Simulation summary

Q: What does r2SCAN+rVV10 give for the reaction [C2H3O2]* + HfCpCl3 → Cl* + [C2H3O2]Hf(C5H5)Cl2* (HfCpCl3 = trichloro(cyclopentadienyl)hafnium) at a full inhibitor layer of acetic acid (bound by AcOH → C2H3O2* + ½ H2; 7.4 per nm²), less one molecule per cell, on bare W(110) (1.48 nm² cell) (remark: not checked against measurements; a product has no bond to the surface, and might desorb)?
A: The ΔEr for forming the adsorbed products from the non-interacting reactants is 0.27 eV.

Task: estimate the HSE06 on r2SCAN geometries result for an O atom (neighbours Zn at 2.08 Å (which has 5 O), Zn at 2.09 Å (4 O), In at 2.12 Å (5 O), In at 2.12 Å (6 O); 2.42 Å from the defect) at interstitial H (charge 0; as H on metal; nearest metals Zn at 1.8 Å, Zn at 1.8 Å, Zn at 1.9 Å, Zn at 2.8 Å and In at 3.2 Å) in a-InZnO (In:Zn = 1:2) (remark: a learned potential made the glass; this form is never the stable one in HSE06).
Answer: local s spin magnetization inside the PAW sphere 0.004 electrons and on-site p spin magnetisation within the PAW radius 0.082 electrons

Q: What does rev-vdW-DF2 give for substitutional Co on the W site next to S vacancy in freestanding 2H-WS₂ monolayer (remark: such values missed their lab check)?
A: The (-/2-) double acceptor level above the valence band is 2.61 eV, the (-/2-) double acceptor level below the conduction band is -0.75 eV and the CTL (-1/-2) w.r.t. vacuum is -3.32 eV.

Q: What does ωB97X-D3(BJ) give for gaseous Ti(NEtMe)2⁻ (doublet, anion of: bis(ethylmethylamido)titanium)?
A: The zero-point vibrational energy is 5.947 eV.

Task: estimate the optB88-vdW on rev-vdW-DF2 geometries result for an ordered monolayer of the phosphonic acid C12H27O3P (R-PO(OH)2 → RPO3H* + ½ H2, R = dodecyl) on uncoated TiN(100) substrate (molecular coverage 3.74 nm⁻², 1 per periodic cell) (remark: not checked against measurements).
Answer: ΔE_rxn per molecule (vs uncoated surface + gas, negative if favourable) -4.53 eV

Task: estimate the DFT-HSE06 result for the Oᵢ defect in monoclinic Ga₂O₃ (charge -1, spin 1/2, about Ci symmetry, nucleus: Ga with 6 O at 1.93 to 2.15 Å, 2.53 Å from the atom with the most spin, mean of 2 alike) (remark: this charge is never the stable one; the isotropic part lacks core polarization).
Answer: ⁶⁹Ga isotropic hyperfine coupling -32.8 MHz and axial hyperfine coupling constant b of ⁶⁹Ga (with A∥ = a + 2b) -0.91 MHz

Task: estimate the DFT-r2SCAN result for O-site C in an o-phase Hf₀.₅Zr₀.₅O₂ capacitor with W(001) top and bottom electrodes (outermost electrode layer at interface 1, site coordinated by 2 Hf + 1 W, 7.5×10¹³ cm⁻²) (remark: one site in one model; the defect moves or rebonds away from this site).
Answer: shortest bond length of the C atom, to W 2.13 Å and Bader effective charge of the C atom (negative = electrons gained) -1.78 e

Q: What does r2SCAN+rVV10 give for P42/nmc tetragonal ZrO₂, Ba on 6.25% of cation sites, compensating O vacancies on 3.12% of O sites (relaxed lattice parameters and positions (zero stress), one Zr₃₀Ba₂O₆₂ SQS, no configurational averaging) (remark: this method missed its lab check; the tetragonal cell is distorted, and is tetragonal only on average)?
A: The direction-averaged clamped-strain static permittivity is 38.5, the smallest principal component of the clamped static dielectric tensor is 26.4, the intermediate principal static dielectric constant at constant strain is 41.3 and the largest principal low-frequency dielectric constant, clamped (fixed strain) is 47.8.

Q: What does r2SCAN+rVV10 with HSE06 band edges give for F on S's site in 3R-MoS2 (R3m) (on the 3a site with 3 Mo neighbours at a mean 2.40 Å, in the growth that favours it most, with chemical potentials relative to the elements of -3.49 eV for F and -1.49 eV for S) (remark: not checked against measurements)?
A: The formation energy at the VBM for charge state +1 is 0.73 eV, the formation energy at the VBM for charge state 0 is 1.42 eV, the formation energy at the VBM for charge state -1 is 2.77 eV and the midgap formation energy is 1.42 eV.

Task: estimate the DFT-r2SCAN result for a nearest-neighbor N_O–v_O pair in monoclinic HfO₂ (P2₁/c, #14) (charge +3, at a 3-fold site of O, C1 symmetry, atom: the defect's N, with 1 O and 3 Hf as neighbours).
Answer: largest eigenvalue of the on-site force-constant matrix (all other atoms held fixed) 22.5 eV/Å², intermediate principal value of the onsite force-constant tensor Φii (all other atoms clamped) 18.0 eV/Å² and on-site IFC (softest axis, other atoms fixed) 7.21 eV/Å²

Q: What does ωB97M-V/SMD//B3LYP-D4 with no outer waters give for aqueous-phase [Ru(C₆H₅O₇)(OH)(H₂O)₂]− (octahedral, doublet, ligand bound by 1 alcohol O and 2 carboxyl O, protonated at carboxyl O; ligand, in any protonation state: citrate)?
A: The Wiberg bond order from Ru to the ligand's alcohol O is 0.56, the minimum Wiberg bond order between Ru and a carboxyl O of the ligand is 0.34, the highest Wiberg bond index for coordination of the ligand's carboxyl oxygen to ruthenium is 0.41, the Ru–OH Wiberg bond index is 0.64 and the Wiberg bond index between ruthenium and the aqua ligand is 0.26.

Task: estimate the DFT-r2SCAN result for Mg_Ga with added H near the a-Al₂O₃/a-InGa₃Zn₂O₈ interface (at a depth of 2.3 Å in amorphous InGa₃Zn₂O₈ from interface 1) (remark: one site in one model; not checked against measurements).
Answer: binding energy of H relative to interstitial H at 5.5 Å into the amorphous InGa₃Zn₂O₈, positive for bound, EF at the a-InGa₃Zn₂O₈ VBM 0.37 eV, H binding energy relative to interstitial H 5.5 Å into a-InGa₃Zn₂O₈, positive if bound, EF at midgap of a-InGa₃Zn₂O₈ 0.37 eV and Eb(H) referenced to H interstitial 5.5 Å inside a-InGa₃Zn₂O₈, bound > 0, EF = EC of a-InGa₃Zn₂O₈ 0.37 eV

Q: What does PBEsol ΔSCF on r2SCAN geometries give for a nearest-neighbor Ge_Zr–Fᵢ pair in monoclinic ZrO₂ (charge -3, atom: Ge with 3 O at 1.94 to 2.03 Å, part of the defect) (remark: such values missed their lab check)?
A: The Ge 2p binding energy minus that of germanium substituting for zirconium in charge state 0 is -2.09 eV.

Task: estimate the ωB97M-V//ωB97X-D3(BJ) result for gaseous SbS2 (name: antimony disulfide).
Answer: energy change of the anion on relaxation from the neutral geometry -0.24 eV

Q: What does TASK on r2SCAN+rVV10 geometries give for a shorted metal-ferroelectric-metal structure of Pca2_1 Hf₀.₅Zr₀.₅O₂(001) with Ir(110) as top and bottom electrodes (film thickness 8 cation planes, chemically ordered alloy, face-centered cubic iridium strained in-plane to match the film, atomically sharp interfaces, single-domain state, P measured from cubic fluorite) (remark: the same calculation in HSE06 missed its lab check)?
A: The n-type Schottky barrier with polarisation pointing away from the interface is 2.67 eV, the electron injection barrier at the electrode to which the polarization points is 2.79 eV, the depth of the valence-band maximum below the electrode Fermi level (P away from the interface) is 2.67 eV and the p-type Schottky barrier with polarisation pointing towards the interface is 2.55 eV.

Task: estimate the RPBE//rev-vdW-DF2 result for the surface reaction Ta(NH₂)Br₂(a) → Ta(NH)Br₂(a) + H(a) on the N termination of ε-TaN(101̄1) (remark: this method puts whole depositions too far uphill).
Answer: ΔrE for separately adsorbed species -1.39 eV

Q: What does harmonic transition-state theory on r2SCAN+rVV10//rev-vdW-DF2 give for CH₃C(CH₂)OH* → CH₂C(CH₂)OH* + H* on Ni(111) (remark: the same calculation in rev-vdW-DF2 missed its lab check on barriers)?
A: The log10(kf/s⁻¹) at 200 °C is 6.5, the log10(kf/s⁻¹) at 300 °C is 7.6, the log10(kf/s⁻¹) at 400 °C is 8.4, the log₁₀(k_−1/s⁻¹), reverse step, per site with θ = 1 for each reacting adsorbate, T = 300 °C is 4.1 and the log10 of the reactive uptake coefficient per gas-surface collision at T = 300 °C is 0.0.

Q: What does r2SCAN-D4//PBE0-D3(BJ) give for the gas-phase reaction GaMe2(OEt) → GaHMe2 + MeCHO (remark: not checked against measurements)?
A: The ΔH_rxn at 298 K is 135.5 kJ mol⁻¹.

Task: estimate the ωB97M-V without VV10//ωB97X-D3(BJ) result for gaseous Pt(CO) (name: carbonylplatinum).
Answer: total dipole moment 2.56 D

Task: estimate the ωB97X-D3(BJ) result for gaseous PbOCl⁻ (singlet, anion of: chlorooxolead).
Answer: harmonic vibrational frequency of mode 1 of 3 (ascending order) 137 cm⁻¹, harmonic vibrational frequency of mode 2 of 3 (ascending order) 217 cm⁻¹ and harmonic vibrational frequency of mode 3 of 3 (ascending order) 733 cm⁻¹

Task: estimate the r2SCAN molecular dynamics result for the recoil ejection of H from the surface of HF/Si(100) at a coverage of 5.1 HF per nm² (starting from the clean p(2×2) buckled-dimer surface) (outward normal impulse on an outermost hydrogen atom bound to 1 surface silicon atom, recoil energy 3.707 eV, one trajectory in a 1.18 nm² simulation cell at 0 K).
Answer: potential energy gain after 2.14 fs 1.14 eV, potential energy gain after 4.98 fs 2.55 eV, potential energy gain after 9.32 fs 3.15 eV and potential energy gain after 15.59 fs 3.40 eV

Task: estimate the r2SCAN+rVV10 result for Mn single atom on pristine GaSe monolayer, free-standing (at its final position after adsorption) (remark: this method missed its lab check).
Answer: distance from the sheet's mid-plane 3.07 Å

Task: estimate the DFT-r2SCAN result for a Ga atom (bonded to 4 O; 3.41 Å from the defect) at an O vacancy (charge 0; the missing O was bonded to 3 In; nearest metals In at 1.8 Å, In at 2.0 Å, In at 2.6 Å, Ga at 3.4 Å and Ga at 4.0 Å) in amorphous In-Ga-Zn oxide (In:Ga:Zn = 1:2:1) (remark: not checked against measurements; a learned potential made the glass; includes a lasting rearrangement of the glass; with the core hole its sign may differ).
Answer: Ga 1s XPS binding energy shift (initial-state approximation) referenced to the mean of all Ga sites in the defect-free film -0.19 eV and change in the atom's initial-state Ga 1s binding energy on introducing the defect 0.11 eV

Task: estimate the PBE0-D3(BJ)//ωB97X-D3(BJ) result for the electron-induced cleavage of a free NiBr(NH₂) molecule into neutral NiBr, the NH₂⁺ fragment ion and 2 outgoing electrons (remark: not checked against measurements).
Answer: thermochemical threshold Eth(0 K) 14.16 eV